When the vacancy–vacancy complex (VO–VO) in wurtzite zinc(II) oxide (ground-state configuration in each charge state) is calculated with HSE06 (remark: the pair may not be bound; its two charges lie on unlike sites or axes; not checked against measurements), the transition level above the valence band top at a hydrostatic volume change of -1.5% (+2/0) is 1.752 eV, the transition level above the valence band top at a hydrostatic volume change of +1.5% (+2/0) is 2.041 eV, the transition level above the valence band top at -2% biaxial strain in the (001) plane (+2/0) is 1.618 eV, the transition level above the valence band top at -1% strain under uniaxial stress along [100] in the most favourable orientation (+2/0) is 1.854 eV and the transition level above the valence band top at +1% strain under uniaxial stress along [100] in the most favourable orientation (+2/0) is 1.930 eV.

When interstitial B in 4H-SiC (P63mc) (in its lowest form at each charge) is calculated with HSE06 (remark: not checked against measurements), the transition level above the valence band top at a hydrostatic volume change of -1.5% (+3/+2) is 1.034 eV, the transition level above the valence band top at a hydrostatic volume change of +1.5% (+3/+2) is 0.985 eV, the transition level above the valence band top at -2% biaxial strain in the (001) plane (+3/+2) is 0.793 eV, the transition level above the valence band top at +2% biaxial strain in the (001) plane (+3/+2) is 1.033 eV, the transition level above the valence band top at -1% strain under uniaxial stress along [100] (+3/+2) is 0.915 eV and the transition level above the valence band top at +1% strain under uniaxial stress along [100] (+3/+2) is 0.996 eV.

We ran HSE06 on the B–Mg complex (BC–MgC) in cubic diamond (carbon) (ground-state configuration in each charge state) and found that its transition level above the valence band top at a hydrostatic volume change of -1.5% (0/-1) is 2.152 eV, its transition level above the valence band top at a hydrostatic volume change of +1.5% (0/-1) is 2.114 eV, its transition level above the valence band top at -2% biaxial strain in the (001) plane in the most favourable orientation (0/-1) is 2.143 eV, its transition level above the valence band top at +2% biaxial strain in the (001) plane in the most favourable orientation (0/-1) is 1.921 eV, its transition level above the valence band top at -1% strain under uniaxial stress along [110] in the most favourable orientation (0/-1) is 2.067 eV and its transition level above the valence band top at +1% strain under uniaxial stress along [110] in the most favourable orientation (0/-1) is 2.082 eV.

We ran HSE06 on Y incorporated on the Si sublattice (YSi) in zinc-blende SiGe (F-43m) (alloy with ordered site occupancies, energetically preferred defect structure taken separately for each charge) (remark: not checked against measurements) and found that its transition level above the valence band top at a hydrostatic volume change of -1.5% (0/-1) is 0.303 eV, its transition level above the valence band top at a hydrostatic volume change of +1.5% (0/-1) is 0.363 eV and its transition level above the valence band top at +1% strain under uniaxial stress along [110] in the most favourable orientation (0/-1) is 0.291 eV.